First-principles data

O vacancy in the vicinity of the a-Al2O3/a-HfO2 interface, 1.9 Å into the amorphous Al2O3 from interface 2, at a site bonded to 3 Al + 1 Hf; HSE06 (remark: one site in one model; a metastable level; not converged with the cell's size; this method missed its lab check; includes rebonding); vertical level above valence band of amorphous HfO2 (charge +1 to 0): 5.59 eV; relaxation energy after the vertical transition (charge +1 to 0): 2.51 eV; vertical level above valence band of amorphous HfO2 (charge 0 to +1): 1.21 eV; relaxation energy after the vertical transition (charge 0 to +1): 1.87 eV; mass-weighted displacement ΔQ between the charge states (+1/0): 15.3 amu^½ Å